First-principles data

Task: estimate the LAK on r²SCAN geometries result for a Ga atom (bonded to 4 O; 3.96 Å from the defect) at an O vacancy (charge +2; the missing O was bonded to 3 Ga; nearest metals Ga at 1.9 Å, Ga at 2.1 Å, Ga at 2.4 Å, Ga at 3.1 Å and In at 3.3 Å) in amorphous indium-gallium oxide (1:2 In:Ga) (remark: such values missed their lab check; a learned potential made the glass).
Answer: nuclear quadrupole coupling constant C_Q of ⁷¹Ga -15.4 MHz

Q: What does r²SCAN ΔSCF on HSE06 geometries give for an O atom (bonded to 1 Si at 1.58 Å and 1 Hf at 2.03 Å with an angle of 114°; 3.2 Å from the defect's centre; 0.3 Å into the amorphous SiO2 from the interface) at an O vacancy with 2 Al in place of 2 Hf beside it (charge 0; 1.3 Å into the monoclinic HfO2 from the interface) in a stack of monoclinic HfO2(001) on amorphous SiO2 (remark: atoms' shifts narrowly missed their lab check; one small model of the interface; includes this model's interface dipole)?
A: The O 1s core-electron binding energy (CEBE) minus its mean inside the monoclinic HfO2 without the defect is 0.00 eV.

Task: estimate the HSE06 on r²SCAN geometries result for Zn_Si at a Lomer edge dislocation in cubic silicon (Fd-3m) (Burgers vector 1/2⟨110⟩, line along ⟨110⟩, glide plane (001), core structure: 5/7 ring, one defect per 15.4 Å of line) (remark: the same calculation in r2SCAN missed its lab check; may be much too strong, as the cell's other dislocations add to the shear; the crystal between the cell's cores is strongly sheared).
Answer: defect–dislocation binding energy at midgap EF, q = -2 at the core and q = -1 in the bulk, positive for attraction 1.28 eV, Eb to the dislocation (q = 0, Eb > 0 attractive) 1.11 eV, Eb to the dislocation (q = -1, Eb > 0 attractive) 1.20 eV and Eb to the dislocation (q = -2, Eb > 0 attractive) 1.36 eV

Task: estimate the rev-vdW-DF2 result for the elementary step Si3H8* ⟶ SiH3SiH2* + SiH3* on TaSi2(10-12) (Si termination) precovered with 7.9 CH3O/nm² (1.53 nm² cell) (remark: this method missed its lab check on clean surfaces' barriers; the layer has a lower arrangement that the search missed; the surface itself rearranges; counts from the reactant's rearranged layer; the top may be too high, as its layer is in a higher form than the reactant's; the search may have missed a lower arrangement of the layer; may include a further rebuilding of the surface; getting through the layer probably has a higher barrier; only an estimate, as no saddle converged; it binds differently on the clean surface; the clean surface's value is doubtful).
Answer: ΔEa,app (covered − clean), with gas-phase reference states 2.37 eV